DFT results

Ru (P6$_{3}$/mmc), Cl-H complex (off-center substitutional Cl at the Ru site, interstitial H), 96-site supercell, Cl–H distance 2.13 Å, no shared host neighbors, Cl coordinated by 3 Ru and H by 3 Ru by PBEsol on rescaled r2SCAN geometries (remark: not checked against measurements; may include binding to the vacancy beside Cl) -> E$_{b}$ (positive if bound) 0.179 eV
Mo (Im-3m), B-O pair (interstitial B and interstitial O), 108-site supercell, 3.54 Å apart, sharing 1 host neighbour, B beside 6 Mo, O beside 5 Mo by PBEsol on rescaled r2SCAN geometries (remark: not checked against measurements; the interaction reaches far, so further shells and periodic images may matter) -> E$_{b}$ (positive if bound) 0.484 eV